DFT results

[G0W0 from r²SCAN] trigonal Zn4MgSe5 (No. 156): calculated direct–fundamental quasiparticle gap difference (G₀W₀, electron–hole interaction neglected) = 0.00 eV